DFT results

| crystal | functional | remark | result |
|---|---|---|---|
| the gas-phase reaction Y(SiH3)Cl2 → YCl2 + SiH3 | PBE0-D3(BJ) | not checked against measurements | BDE_298 232.0 kJ mol⁻¹; entropy of reaction at 298 K and 1 bar 131 J/(mol K) |
| gas-phase reaction TaMeCl4 → TaCl4 + Me | ωB97M(2)//PBE0-D3(BJ) | - | BDE_298 232.6 kJ mol⁻¹ |
| the gas-phase reaction AgH → Ag + H | CCSD(T)//PBE0-D3(BJ) | not checked against measurements | BDE_298 229.2 kJ mol⁻¹ |
| gas-phase reaction GeCl(OiPr)3 → GeCl(OiPr)2 + OiPr | PBE0-D3(BJ) | not checked against measurements | BDE_298 359.0 kJ mol⁻¹; entropy of reaction at 298 K and 1 bar 212 J/(mol K) |